{"formula": "MoVSTe3", "sg": "P3m1", "xc": "PBE+D3(BJ)", "a-axis length [Å]": 3.415, "lattice constant c [Å]": 13.06, "density [g/cm³]": 7.072, "mean nearest-neighbor separation [Å]": 2.590}
{"formula": "PbSnSTe", "sg": "Pmm2", "xc": "LDA", "a-axis length [Å]": 4.261, "lattice parameter b [Å]": 6.069, "lattice constant c [Å]": 4.509, "density [g/cm³]": 6.916, "mean nearest-neighbor separation [Å]": 2.886, "min. S–1NN distance [Å]": 2.720}
{"formula": "SnGeO4", "sg": "F-43m", "xc": "PBE", "a-axis length [Å]": 8.457, "density [g/cm³]": 2.804, "mean nearest-neighbor separation [Å]": 1.769}
{"formula": "PbSi3C4", "sg": "P3m1", "xc": "PBE", "a-axis length [Å]": 3.245, "lattice constant c [Å]": 10.81, "density [g/cm³]": 5.717, "mean nearest-neighbor separation [Å]": 1.924, "min. Pb–1NN distance [Å]": 2.149, "largest Pb–ligand distance in the first coordination shell [Å]": 2.320}
{"formula": "ordered In0.5Ga0.5As", "sg": "P3m1", "xc": "PBE", "a-axis length [Å]": 4.210, "lattice constant c [Å]": 6.954, "density [g/cm³]": 5.201, "mean nearest-neighbor separation [Å]": 2.543, "minimum distance from Ga to any other atom [Å]": 2.496}
{"formula": "CoSe", "sg": "Fm-3m", "case": "under an applied pressure of 3 GPa", "measured": "CoSe (P63/mmc) at ambient pressure: density 7.65 g/cm³ (288 to 298 K)", "xc": "PBEsol", "a-axis length [Å]": 4.813, "density [g/cm³]": 8.215, "mean nearest-neighbor separation [Å]": 2.407}
{"formula": "EuMoB3", "sg": "P21/m", "xc": "PBE+U", "a-axis length [Å]": 5.596, "lattice parameter b [Å]": 3.130, "lattice constant c [Å]": 7.090, "angle β between the conventional lattice vectors a and c [°]": 104.7}
{"formula": "In4P3Cl3", "sg": "P-1", "xc": "PBE+D3(BJ)", "a-axis length [Å]": 4.147, "lattice parameter b [Å]": 6.803, "lattice constant c [Å]": 8.720, "density [g/cm³]": 4.457, "mean nearest-neighbor separation [Å]": 2.545, "min. Cl–1NN distance [Å]": 2.619}
{"formula": "Sn5ZnO6", "sg": "P4mm", "xc": "r²SCAN+D3(BJ)", "a-axis length [Å]": 3.819, "lattice constant c [Å]": 14.11, "density [g/cm³]": 6.089, "mean nearest-neighbor separation [Å]": 2.161}
{"formula": "ordered Si0.5Ge0.5", "sg": "P3m1", "case": "-1% [1-100] uniaxial strain", "xc": "LDA", "a-axis length [Å]": 3.849, "lattice constant c [Å]": 19.23, "density [g/cm³]": 4.040, "mean nearest-neighbor separation [Å]": 2.364, "min. Ge–1NN distance [Å]": 2.365, "largest Ge–ligand distance in the first coordination shell [Å]": 2.442}
{"formula": "YScN2", "sg": "P3m1", "case": "+3% [0001] uniaxial strain", "xc": "PBE", "a-axis length [Å]": 3.318, "lattice constant c [Å]": 16.81, "density [g/cm³]": 5.032, "mean nearest-neighbor separation [Å]": 2.358, "min. N–1NN distance [Å]": 2.325, "largest N–ligand distance in the first coordination shell [Å]": 2.423}
{"formula": "Mg2CdZn3O6", "sg": "P3m1", "xc": "PBE", "a-axis length [Å]": 3.094, "lattice constant c [Å]": 15.26, "density [g/cm³]": 5.946, "mean nearest-neighbor separation [Å]": 2.169, "min. Cd–1NN distance [Å]": 2.353, "largest Cd–ligand distance in the first coordination shell [Å]": 2.358}